DFT results

DFT (LDA) predicts that Ti2RuSi2 (titanium ruthenium silicide) [Immm, #71] has a ΔH_f of -0.77 eV per atom.
LDA (VWN) gives Ba2V2Se2OF2 [I4/mmm] (remark: not the ground state) a magnetic moment per atom of 0.39 μ_B/atom.
DFT (r2SCAN) predicts that intermetallic TiIn [P4/mmm, #123] has a Debye temperature Θ_D from the average sound velocity of 372.2 K.
PET-OMAD-S (machine-learned potential) gives ordered GeS0.2Se0.6Te0.2 [R3m, #160] (+1% (0001) biaxial strain, out-of-plane dimension fixed) (remark: without LO-TO splitting) a highest-frequency Γ mode without LO–TO splitting of 238 1/cm.
SevenNet-0 (machine-learned potential) gives ordered In0.5Ga0.5As0.25Sb0.75 [Pmm2, #25] a Hill-averaged shear modulus G_H of 14.76 GPa, an E_Hill of 39.40 GPa, an isotropic Poisson ratio (VRH) of 0.335, an empirical-model Hv of 2.229 GPa, a polycrystalline longitudinal sound velocity of 3.337 km/s and a transverse elastic wave velocity in the polycrystal of 1.663 km/s.
PET-MAD-S 1.6 (machine-learned potential) gives LaTiAs (lanthanum titanium arsenide) [P4/nmm, #129] a bulk modulus B_0 of 61 GPa.
MACE-MPA-0 (machine-learned potential) gives InBiO4 (indium bismuth oxide) [P2/c, #13] a ΔH_f of -1.29 eV per atom.
DFT (PBEsol) gives intermetallic Ta3MoW4 [P4/mmm, #123] a bulk modulus B_0 of 274 GPa.
DFT (r2SCAN) predicts that Hf3VCN3 [Pmmm] (on the lattice of Hf3TiCN3) has a DOS spin polarization near E_F of 28.35 %.
rev-vdW-DF2 gives intermetallic YZrInGa [F-43m, #216] (remark: doubtful: it includes the strain energy of another functional's geometry) a ΔH_f of -0.36 eV per atom.
PBE0 predicts that indium(III) oxide (In2O3) [C2/m, #12] (+3% axial strain in the [100] direction) has a computed E_g^dir of 2.977 eV, a strain energy of -0.918 meV/atom and a tension-positive uniaxial stress of -0.534 GPa. Experiment gives unstrained In2O3 (Ia-3) an optical gap of 3.7 eV.
DFT (PBEsol) gives intermetallic Rh4Sn3Pb5 [P-43m, #215] a Hill-averaged shear modulus G_H of 25.51 GPa, an E_Hill of 70.30 GPa, a highest zone-center phonon frequency of the computed cell of 159.6 1/cm, an isotropic Poisson ratio (VRH) of 0.378, a polycrystalline longitudinal sound velocity of 3.437 km/s and a transverse elastic wave velocity in the polycrystal of 1.523 km/s.
DFT (LDA) predicts that SrAgO2 [C2/m] (+1.2% uniaxial strain along [001]) has a strain energy of 0.510 meV/atom and a tension-positive uniaxial stress of 1.068 GPa.
TPSS predicts that AuGa [Pnma] (remark: doubtful: it includes the strain energy of another functional's geometry) has a ΔH_f of -0.21 eV per atom.
PET-OMAD-S (machine-learned potential) gives ordered GaAs0.8Sb0.2 [I-4m2, #119] a bulk modulus B_0 of 59 GPa.
DFT (PBEsol) predicts that intermetallic Cr3FeAl4 [P4/mmm, #123] (remark: not the ground state) has a theoretical density of 5.096 g/cm³, an avg. NN distance r_NN of 2.552 Å, a unit-cell edge length a of 2.973 Å, a unit-cell parameter c of 11.79 Å and a ⟨d⟩ from the Cr site to its 14 NNs of 2.757 Å.
r²SCAN+D3(BJ) predicts that ordered In0.5Ga0.5S0.5Te0.5 [P-3m1, #164] has a unit-cell edge length a of 3.951 Å, a unit-cell parameter c of 16.63 Å, a theoretical density of 5.086 g/cm³, an avg. NN distance r_NN of 2.570 Å, a smallest first-neighbour distance of indium of 2.609 Å and a distance from indium to the furthest atom in its first coordination sphere of 2.769 Å.
PBE0 gives BaMoO4 [P21/m] a computed band gap of 6.55 eV. As measured, BaMoO4 (scheelite, I41/a) has an optical gap of 4.47 eV (powder, ball-milled 30 min at 850 rpm, crystallite size 27 nm, UV-Vis absorption).
DFT (r2SCAN) predicts that Mg2SeTe [R3m] has a theoretical density of 3.556 g/cm³, an avg. NN distance r_NN of 2.631 Å, a unit-cell edge length a of 4.379 Å, a unit-cell parameter c of 21.52 Å and a shortest distance between magnesium and a neighbouring atom of 2.572 Å.
DFT (r2SCAN) predicts that ordered CdS0.6Se0.4 [R3m, #160] has a ΔH_f of -0.79 eV per atom.
HSEsol gives chalcopyrite copper gallium selenide (+0.75% biaxial strain parallel to (110)) a computed band gap of 1.36 eV. Experimentally, unstrained CuGaSe2 (I-42d) has a band gap of 1.68 eV (bulk).
DFT (PBEsol) predicts that ordered AuIn0.5Ga0.5Te2 [I-4, #82] (at p = 8 GPa) has an atomic volume of 27.7 A^3/atom.
hybrid DFT (HSE06) predicts that Rb6OTe2 [Fm-3m, #225] has an atomic volume of 38.7 A^3/atom.
DFT (r2SCAN) predicts that LaGaIn2O6 [R-3] has a computed E_g^dir of 3.149 eV.